HSE06 predicts that Ga_Mo defect in a free-standing 2H-MoTe₂ monolayer (remark: such sites, shapes and spins missed their lab check) has a Bader charge of Ga for the defect in charge state -1 of 0.76 e, a Ga–Te bond length to the nearest neighbor (q = -2) of 2.67 Å and a Bader charge of Ga for the defect in charge state -2 of 0.77 e.
r2SCAN+rVV10 predicts that a top Ga atom (originally bonded to 3 N and 2 Cl) carrying 2 NMe2 (the surface has 2 Cl fewer) on GaN(0001), with three Cl for every four top Ga atoms (1.05 nm² cell) (remark: a state may be metastable; the polar slab has an unscreened field) has a Bader charge on Ga of 1.67 e, a net Bader charge of all ligands of -0.96 e, an outward movement of the Ga atom of 2.76 Å, a shortest bond length between the Ga atom and the surface of 2.26 Å and a no. of Ga-surface bonds left of 1.